DFT results

PBEsol run on NiSn3 in P63/m, (0001) surface, 7.9 Å film finished: workfunction = 4.14 eV
HSE06 run on MgGaAs(100) surface in C2, no. 5, 3.7 Å film finished: VBM depth below vacuum = 4.42 eV
MACE-MPA-0 (machine-learned potential) run on NbSi2 (niobium disilicide) in P3112, no. 151, neutral vacancy on the Nb sublattice, 27-atom cell, Si-rich finished: defect formation energy = 1.85 eV
HSE06 run on SrCuGe(11-20) surface in P-6m2, no. 187, 10.4 Å film finished: calculated Eg = 0.00 eV
HSE06 run on Ag2Zn2TeO6 in C2/m, no. 12 finished: median optical transition energy = 9.158 eV
v2-sregTM run on Ir2Rh, (001) thin film, about 11 Å thick, with Au for the outermost Rh finished: workfunction = 5.51 eV
r2SCAN run on CdAl4SbAs3Se in Pm, no. 6 finished: calculated Eg = 1.29 eV
r2SCAN run on ScFeGe in P4/nmm, Co substituting for Fe, 1 in 8 (remark: doubtful) finished: energy of substitution = 0.05 eV